Calculated properties

DFT (PBEsol) run on orthorhombic sodium metasilicate (space group Cmc2_1) finished: formation energy = -2.39 eV/atom; vs lab value: formation enthalpy = -1520 kJ/mol, or -2.626 eV/atom (298 K)
r2SCAN meta-GGA run on orthorhombic Co2Ni9 (010) (space group Cmcm) finished: adsorption energy of whole H2O in r2SCAN = -0.48 eV